Within r²SCAN, the (10-10) surface of Al3 Cu1 Y2 (P6_3/mmc) (14.3 Å film) is found to have a work function of 3.2 eV.
Within r²SCAN, the (0001) surface of TaCo2Ni (R-3m) (12.3 Å film) is found to have a work function of 5.0 eV.
The (101) surface of Hf4 Mo1 Pd1 (P4/mmm) (9.4 Å film) was studied in HSE, where its work function equals 3.3 eV.
Within GGA-PBEsol, a (110) film of Ca3Ga4Si2 (about 8 Å thick (on the ordered crystal's own axes), with Y for the outermost Ca) is found to have a work function of 4.2 eV.
Within r2SCAN+SOC, the (100) surface of Au3 In1 Sb2 (I4/mmm) (7.9 Å film) is found to have a work function of 4.7 eV.
Within GGA-PBEsol, the (100) surface of SrIr2SnSb (P4/nmm) (6.6 Å film) is found to have a work function of 3.8 eV.
The (0001) surface of MnPt3Sb8 (R-3) (7.4 Å film) was studied in GGA-PBEsol (remark: not the ground state), where its work function equals 4.5 eV.
Within GGA-PBEsol, a (101)-cut slab of Au1 Ba1 Mg1 (about 12 Å thick (on the ordered crystal's own axes), with Si for the outermost Au) is found to have a work function of 3.5 eV.
Within SOGGA, the (010) surface of Y3RhPd2InSn2 (Amm2) (13.3 Å film) is found to have a work function of 3.4 eV.
Within MS-PBEl, a (001) film of VW (about 9 Å thick ({110} on the underlying cubic axes)) is found to have a work function of 4.7 eV.
Within r²SCAN, a (110)-cut slab of Ba4 Mg5 Y1 (about 12 Å thick (on the ordered crystal's own axes)) is found to have a work function of 2.5 eV.
Within r2SCAN-L, the (001) surface of titanium arsenide (P2_13) (12.5 Å film) is found to have a work function of 4.3 eV.
Within HSE12, the (110) surface of Au1 Pd4 W1 (Pmmm) (4.5 Å film) is found to have a work function of 5.0 eV.
Within HSE, the (100) surface of CaHf2Ir2 (I4/mmm) (6.6 Å film) is found to have a work function of 3.7 eV.
The (110) surface of Ag2In3Sn2 (C2/m) (8.4 Å film) was studied in r2SCAN+SOC, where its work function equals 4.1 eV.
Within r2SCAN+SOC, the (100) surface of Mo4 Ta1 Ti1 (Cmmm) (8.9 Å film) is found to have a work function of 4.5 eV.
An atomically thin sheet of S1 Te1 Ti1 (R-3m) (1 layer) was studied in r2SCAN+D3(BJ) (remark: doubtful), where its work function equals 4.7 eV.
The (110) surface of Pt3Pd2 (I4/mmm) (5.8 Å film) was studied in r²SCAN, where its work function equals 5.4 eV.
The (100) surface of Al1 Co1 Cu1 (P2_1/m) (7.7 Å film) was studied in r²SCAN (remark: doubtful: the cells may be in different spin or electronic states, so their differences needn't come from the stated change), where its work function equals 4.5 eV.
The (110) surface of V3Ru2 (P4/mmm) (4.2 Å film) was studied in GGA-PBEsol, where its work function equals 4.7 eV.
Within GGA-PBEsol, the (100) surface of Hf1 Si1 W1 (Pnma) (6.9 Å film) is found to have a work function of 3.5 eV.
Within GGA-PBEsol, the (110) surface of Mn1 Ru1 Ta2 (P4/mmm) (6.5 Å film) is found to have a work function of 4.7 eV.
Within GGA-PBEsol, the (010) surface of La3 Pd2 Sn4 (C2/m) (7.0 Å film) is found to have a work function of 3.7 eV.
The (010) surface of C5 Hf3 Ti2 (Immm) (6.8 Å film) was studied in r²SCAN, where its work function equals 4.0 eV.